DFT results

We ran GGA-PBEsol on a Te dopant on an As site (Te_{As}) (site 2 of 2) in tetragonal In8N3As5 (#119) (1 out of 10) and found that its DOS near EF (about ±0.4 eV) is 0.140 states/eV per atom.
We ran GGA-PBEsol on a N dopant on a S site (N_{S}) in trigonal plutonium(III) oxysulfide (Pu2O2S) (#164) (1 out of 6) and found that its total spin moment per cell is 59 μB and its maximum atom-resolved spin moment is 4.164 μB.
We ran r²SCAN on tetragonal barium cobalt boride BaCo2B2 (#139) and found that its cell length a is 3.624 Å, its unit-cell edge length c is 11.37 Å, its theoretical density is 6.158 g/cm3, its mean distance to the closest neighbouring atom is 2.226 Å and its shortest interatomic distance d_min is 1.952 Å.
When orthorhombic Cs4F3Br (#47) is calculated with r²SCAN, the effective mass of electrons is 0.43 m0.
When a slab model of the (110) surface of zirconium tantalum carbide ZrTaC (film thickness ~9 Å, plane indexed on the ordered lattice, Ge replacing the outermost C atoms) is calculated with N12, the work function Φ is 3.55 eV.
When a Mo dopant on a Ta site (Mo_{Ta}) in cubic Laves phase TaCr2 (1 out of 8) is calculated with HSE06, the DOS near EF (about ±0.4 eV) is 0.680 states/eV per atom.
When a (101) slab of tetragonal intermetallic Y5Ru4Ni (#123) (6.6-Å-thick slab) is calculated with LDA (remark: doubtful: it includes the strain energy of another functional's geometry), the specific surface energy is 2.20 J m-2.
When a (001) slab of monoclinic intermetallic Nb10Mo (#12) (6.2-Å-thick slab) is calculated with GGA-PBEsol, the work function Φ is 3.71 eV.
We ran GGA-PBEsol on Ti2ZnSn (P4/mmm) and found that its DOS near EF (about ±0.4 eV) is 0.795 states/eV per atom.
We ran HSE06 on orthorhombic CdZn3STe3 (#38) and found that its average volume per atom is 28.0 Å^3/atom.
We ran GGA-PBEsol on a (001) slab of orthorhombic magnesium titanium nitride MgTi4N5 (#71) (7.5-Å-thick slab) and found that its DOS near EF (about ±0.2 eV) is 0.576 states/eV per atom.
When trigonal strontium platinum gallium germanide Sr3PtGa3Ge2 (#157) is calculated with HSE12s, the DOS near EF (about ±0.4 eV) is 0.340 states/eV per atom.